Simulation summary

formula  symmetry  system  measured  method  result
Co2VSiGe  Cmcm  -  -  MS-PBEl  net moment 0.48 μB per atom
La2Co2Ge2N  C2/m  (010) surface, 9.8 Å film  -  DFT-r2SCAN  surface energy 1.49 J/m²
lonsdaleite Si  -  (10-11) slab, 7.3-Å-thick slab passivated with hydrogen  bulk Si (diamond, Fd-3m): smallest direct gap = 3.4 eV (approximate)  DFT (LDA)  theoretical smallest direct gap 1.302 eV
tetragonal YRhPO  P4/nmm, No. 129  (100) slab, 11.7 Å thin film  -  DFT-PBEsol  work function 4.15 eV